Simulation summary

crystal, symmetry, system, theory, remark, result
RhSi (rhodium silicide), "Pnma, #62", "La diffusing by the vacancy mechanism, Si sublattice, paired with V_Si, lattice parameters b < a < c", RPBE on r2SCAN geometries, not checked against measurements; activation energies built on it missed their lab check, "migration energy along [010] 2.00 eV; upper limit on the migration energy for diffusion in all three dimensions 2.58 eV; E_saddle,max (solute hops) − E_min (solute–vacancy pair) 2.00 eV"
BH3* dissociation to BH2* + H* on N(CH3)2/Mo(321) with 3.6 N(CH3)2 species/nm², -, slab cell with a surface area of 1.11 nm², optB88-vdW//rev-vdW-DF2, "not checked against measurements; the layer rearranges into a higher form than its reference, and a lower one may exist", "reaction energy E_rxn, non-interacting separate adsorbates -0.56 eV"
amorphous oxide with a metal composition of In:Ga:Zn = 2:1:2, -, "O atom (bonded to 1 In, 2 Ga and 1 Zn; 2.97 Å from the defect) at an O vacancy holding two H (charge 0; as two H on metals; the missing O was bonded to 1 In, 1 Ga and 1 Zn; nearest metals Ga at 1.7 Å, Zn at 2.1 Å, In at 2.2 Å, Zn at 3.4 Å and Ga at 3.5 Å)", r2SCAN, not checked against measurements; a learned potential made the glass; with the core hole its sign may differ, "ΔEB(O 1s, initial state) with respect to the pristine-film O average 0.56 eV; O 1s BE shift (initial state only, same atom, defective minus pristine) -0.28 eV"
adsorbate-free Cu (110) facet, -, "surface Cu atom (bonded to H and 7 Cu; 0.1 Å above the adsorbate-free surface's top heavy atom) beside the adsorbed product of the step SiH4 → SiH3* + H*, surface coverage 0.93 nm⁻²", r2SCAN on r2SCAN+rVV10 geometries, the product may have lower forms, "Q_Bader of Cu (ground state) 0.12 e; Bader charge on core-ionised Cu, counting the hole's positive charge 0.59 e"
α-cristobalite SiO2(101) surface with 4.9 NH2 groups per nm², -, "etch step (*O)SiF3 + HF(g) + NH3(g) → *OH + NH3(g) + SiF4(g) (HF breaking the last Si-O back bond, with NH3 as the proton's relay; once the site has reacted with 2 HF), A_cell = 1.63 nm²", HSE06-D3(BJ)//r2SCAN+rVV10 with a CCSD(T) cluster correction, "not checked against measurements; a better way to the gas may need less; the surface is metastable, as it has a lower form", ΔE_des for removal of both gas-phase products 1.09 eV
Ia-3 In2O3 with 9.5×10²⁰ Se atoms/cm³ occupying 2.08% of the O positions, -, "periodic array of neutral dopants, at the undoped r2SCAN lattice, site symmetry 1", r2SCAN, not checked against measurements, average Se nearest-neighbor distance 2.492 angstrom; shortest distance from Se to an atom in its first coordination shell 2.412 angstrom; d_max(Se–NN) 2.567 angstrom; displacement of the Se atom from its ideal lattice site 0.30 angstrom; mean NN distance dNN of the replaced atom (undoped host) 2.188 angstrom
solid Nb(C5H15N2Si)(NtBu)(NMe2)2 (C5H15N2Si has SMILES CN(C)[N-][Si](C)(C)C), -, "molecular crystal, P21/c symmetry, primitive-cell Z = 8, hypothetical structure with the Ta analogue as template", rev-vdW-DF2, -, crystal density 1.243 g/cm^3; lattice parameter (unique axis) 33.380 angstrom
HfZrO4 (HZO), "Pc, #7", "substitutional Ga impurity at the Hf site next to a substitutional Al impurity at the Hf site, polar orthorhombic phase, Hf and Zr in alternate (001) planes, charge -2, atom: Al with 6 O at 1.86 to 2.16 Å, part of the defect", HSE06 ΔSCF on r2SCAN geometries, "such values missed their lab check, which had only other elements", Al 2p XPS chemical shift vs. Al on the Hf site (q = -1) -0.55 eV
bare (111)-oriented Al, -, "band of the Al-Cl stretch of Cl bonded to Al (one mode per cell) at the reacting site after the step MoCl4* → MoCl3* + Cl* (earlier: MoCl5 dissociates at its bond to Cl), 1.1 nm² per periodic cell", PBEsol, not checked against measurements; the product may have lower forms, infrared band strength per cell for out-of-plane polarisation 31 km/mol
2H-tungsten diselenide, -, "substitutional O impurity at the Se site next to a substitutional O impurity at the Se site, 2H polytype, at the measured lattice, charge 0, D3h symmetry, local vibrational mode: the 2nd highest of 4, shared by the defect's O and O", r2SCAN, -, kinetic energy distribution (KED) fraction for one of the two O atoms in the defect 0.45; E_kin(atom)/E_kin(mode) for the other of the two O atoms in the defect 0.45; fraction of the mode's kinetic energy on a W atom 2.07 Å from the defect's O atom (largest fraction among 3 such atoms) 0.03; 2nd highest kinetic energy distribution (KED) fraction among the 3 tungsten atoms 2.07 Å from the defect's oxygen 0.03; kinetic energy fraction of the mode localised on the 3rd largest contributor of the 3 W neighbours at 2.07 Å from the defect O 0.03; angle of the mode eigenvector to the crystallographic c axis at one of the defect's two oxygen atoms 1 degrees
the reaction SiH3Br* → SiH3* + Br* on Sc/Si-terminated ScSi(010) (axes c < a < b), -, -, RPBE//rev-vdW-DF2, the saddle has no imaginary mode on a rigid slab; it probably has a faster way to split; the saddle is mainly another motion than the bond's breaking, "forward barrier Ea,fwd, referenced to the adsorbed reactant 0.03 eV; transition-state energy referenced to the vapour-phase reactant -0.91 eV"
clean β-Ga2O3(010) slab, -, "O atom (bonded to C, and to Ga of the surface; O-C 1.17 Å, O-surface Ga 2.17 Å) of intact adsorbed Mo(CO)6, surface coverage 0.73 nm⁻²", r2SCAN ΔSCF on r2SCAN+rVV10 geometries, "not checked against measurements; the surface is metastable, as it has a lower form", shift in O 1s binding energy from O bonded to C in gaseous hexacarbonylmolybdenum -0.19 eV; initial-state part of the O 1s shift (relative to O bonded to C in gaseous hexacarbonylmolybdenum) 1.08 eV; final-state (screening) part of the O 1s shift (relative to O bonded to C in gaseous hexacarbonylmolybdenum) -1.27 eV
Al3InP4, "P-43m, #215", "substitutional Rh impurity at the In site, alloy with ordered site occupancies", r2SCAN, the spin is unsure, μ_Rh in the PAW sphere at defect charge state q = -2 0.97 μ_B
amorphous oxide with a metal composition of In:Ga:Zn = 1:3:6, -, "O atom (bonded to 1 In, 2 Ga and 1 Zn; 2.86 Å from the defect) at an O vacancy holding one H (charge +1; as H on metal; the missing O was bonded to 2 Ga and 1 Zn; nearest metals Ga at 1.8 Å, Ga at 1.8 Å, Zn at 2.6 Å, Zn at 3.2 Å and Ga at 3.4 Å)", r2SCAN, "such values missed their lab check; a learned potential made the glass; the sign means little, as η is near 1", electric quadrupole coupling constant C_Q of the O-17 nucleus -4.32 MHz; EFG asymmetry parameter η 0.90
β-silicon nitride, -, "substitutional P impurity at the Si site next to a substitutional Hf impurity at the Si site, minimum-energy configuration at every charge state", r2SCAN, its two charges lie on unlike sites or axes; not checked against measurements, E(-1/-3) - E_VBM 3.90 eV; pressure coefficient of ε(-1/-3) − EV 7 meV/GPa; pressure coefficient of EC − ε(-1/-3) 7 meV/GPa
perovskite BaTiO3 with 1 W for Ti and 1 Ba vacancy in 8 formula units, -, "lowest arrangement found, stress-free, space group R3m", PBEsol, not checked against measurements, "lowest Γ-point optical phonon frequency (39-atom cell, no LO-TO splitting) 67 1/cm; Gamma-point frequency of the top optical branch (39-atom cell, nonanalytic term omitted) 836 1/cm"